Computed values

| formula | space group | system | theory | remark | γ_surf [J/m2] |
|---|---|---|---|---|---|
| YNiSn | P6̄2m, hexagonal | (101̄0) surface, slab thickness = 18.7 Å | DFT-HSE06 | doubtful: it includes the strain energy of another functional's geometry | 1.48 |